DFT results

Calculations on ZnHg5Te6 (I222) with rVV10 (remark: doubtful: it includes the strain energy of another functional's geometry) yield a formation energy per atom of -0.1 eV/atom. With PBEsol, we obtain for LaIr5Al2 (I4/mmm) a formation energy per atom of -0.5 eV/atom.